gallium nitride, Mn atom occupying a Ga lattice site neighboring a Sc atom occupying a Ga lattice site, charge 0, spin 2, about Cs symmetry, nucleus: Ga with 4 N at 1.94 to 1.95 Å, 3.13 Å from the atom with the most spin, mean of 2 alike; r2SCAN on HSE06 geometries (remark: the isotropic part lacks core polarization; in a test radical the isotropic part was over 25% off the all-electron value); A_iso(⁶⁹Ga) 17.0 MHz; Ga-69 dipolar hyperfine constant A_dip (A∥ = A_iso + 2A_dip) 0.90 MHz
beta-gallium oxide (space group C2/m, No. 12), Be atom occupying a Ga lattice site neighboring a Sn atom occupying a Ga lattice site, charge +1, spin 1/2, on the Ga site with 4 O at a mean 1.84 Å and the Ga site with 6 O at a mean 2.00 Å, about Cs symmetry, nucleus: Ga with 6 O at 1.94 to 2.09 Å, 4.18 Å from the atom with the most spin, mean of 2 alike; r2SCAN on HSE06 geometries (remark: the isotropic part lacks core polarization; in a test radical the isotropic part was over 25% off the all-electron value); A_iso(⁶⁹Ga) -6.16 MHz; Ga-69 dipolar hyperfine constant A_dip (A∥ = A_iso + 2A_dip) 0.20 MHz
gallium arsenide, Ga-on-As antisite neighboring an As-site vacancy, charge +2, spin 1/2, about Cs symmetry, nucleus: Ga with 4 Ga at 2.35 to 2.46 Å, part of the defect and with the most spin; r2SCAN on HSE06 geometries (remark: probably depends on the cell's size; the isotropic part lacks core polarization; in a test radical the isotropic part was over 25% off the all-electron value); A_iso(⁶⁹Ga) -122 MHz; Ga-69 dipolar hyperfine constant A_dip (A∥ = A_iso + 2A_dip) 75.0 MHz
aluminum nitride, Ga atom occupying an Al lattice site neighboring a Li atom occupying an Al lattice site, charge +1, spin 3/2, about Cs symmetry, nucleus: Ga with 4 N at 1.92 to 1.96 Å, part of the defect, 3.8 Å from the atom with the most spin; PBEsol on HSE06 geometries (remark: the isotropic part lacks core polarization); A_iso(⁶⁹Ga) -25.5 MHz; Ga-69 dipolar hyperfine constant A_dip (A∥ = A_iso + 2A_dip) 1.25 MHz
IGZO (space group P2/m, No. 10), Re atom occupying a Ga lattice site, Ga and Zn ordered in rows, charge +1, spin 3/2, about C1 symmetry, nucleus: Ga with 4 O at 1.88 to 1.92 Å, 3.18 Å from the atom with the most spin; HSE06 hybrid DFT (remark: the isotropic part lacks core polarization); A_iso(⁶⁹Ga) 49.6 MHz; Ga-69 dipolar hyperfine constant A_dip (A∥ = A_iso + 2A_dip) 1.66 MHz
gallium phosphide, O atom occupying a P lattice site neighboring a Ga-site vacancy, charge -1, spin 1/2, about C1 symmetry, nucleus: Ga with 4 P at 2.33 to 2.38 Å, 2.33 Å from the atom with the most spin; r2SCAN on HSE06 geometries (remark: the isotropic part lacks core polarization; in a test radical the isotropic part was over 25% off the all-electron value); A_iso(⁶⁹Ga) -36.5 MHz; Ga-69 dipolar hyperfine constant A_dip (A∥ = A_iso + 2A_dip) 1.45 MHz